According to DFT (PBEsol), the (001) facet of CdO [Fm$\bar{3}$m] (slab thickness = 11.9 Å) (remark: doubtful: it includes the strain energy of another functional's geometry) has a surface energy γ of 0.75 J/m^2. Measurements on CdO (Fm-3m) find a mean surface energy of 0.5 J/m² (rough surface enthalpy from heat of dissolution of powder, heat of solution calorimetry). According to PBE+U, the (010) facet of TiSiO$_{4}$ [Cmmm] (slab thickness = 9.4 Å) (remark: doubtful: it includes the strain energy of another functional's geometry) has a surface energy γ of 1.30 J/m^2. According to optB88-vdW, the (111) facet of Nb (slab thickness = 9.4 Å) (remark: doubtful: it includes the strain energy of another functional's geometry) has a surface energy γ of 2.58 J/m^2. Experiment gives Nb (Im-3m) a mean surface energy of 2.1 J/m² (high temperature, near melting point). According to r2SCAN meta-GGA, the (11$\bar{2}$0) facet of Ga$_{2}$CO [P3m1] (slab thickness = 10.0 Å) (remark: doubtful: it includes the strain energy of another functional's geometry) has a surface energy γ of 1.15 J/m^2. According to DFT (PBEsol), the (110) facet of TiTaRu$_{2}$ [P4/mmm] (slab thickness = 6.6 Å) (remark: doubtful: it includes the strain energy of another functional's geometry) has a surface energy γ of 2.61 J/m^2. At the MACE-MPA-0 (machine-learned potential) level, the (101) facet of L10 FePt (slab thickness = 8.7 Å) shows a surface energy γ of 1.72 J/m^2. At the PET-MAD-S 1.6 (machine-learned potential) level, the (111) facet of α-Cr (slab thickness = 4.1 Å) shows a surface energy γ of 3.79 J/m^2. When Cr (bcc, Im-3m) is measured, the mean surface energy is 2.2 J/m². According to PET-OMat-S (machine-learned potential), the (11$\bar{2}$0) facet of VTiCN [R3m] (slab thickness = 8.8 Å) has a surface energy γ of 2.54 J/m^2. At the PET-OMAD-S (machine-learned potential) level, the (010) surface of MnP-type PdGe [Pnma] (3.5 Å film) shows a surface energy γ of 1.11 J/m^2. According to DFT (PBEsol), the (11-20) surface of GaAlN2 [P3m1] (9.4 Å film) has a surface energy γ of 2.15 J/m^2. At the MS2 level, the (001) facet of rocksalt AlAs (slab thickness = 13.1 Å) (remark: doubtful: it includes the strain energy of another functional's geometry) shows a surface energy γ of 0.52 J/m^2. According to EAM (force field), the (110) facet of Co$_{2}$Ag [I4/mmm] (slab thickness = 7.5 Å) has a surface energy γ of 1.46 J/m^2. At the DFT (PBEsol) level, rhombohedral InGaAl2Sb4(11-20) [R3m] (6.6 Å film) shows a surface energy γ of 0.57 J/m^2. At the MACE-MPA-0 (machine-learned potential) level, the (010) surface of GaNbO4 [Cmmm] (13.4 Å film) shows a surface energy γ of 0.27 J/m^2. At the DFT (PBEsol) level, the (001) facet of MoPt2-type VPt$_{2}$ (slab thickness = 16.9 Å) (remark: doubtful: it includes the strain energy of another functional's geometry) shows a surface energy γ of 2.68 J/m^2. According to SevenNet-l3i5 (machine-learned potential), the (10$\bar{1}$0) facet of hexagonal InGaO$_{3}$ [P6$_{3}$/mmc] (slab thickness = 8.6 Å) has a surface energy γ of 0.86 J/m^2.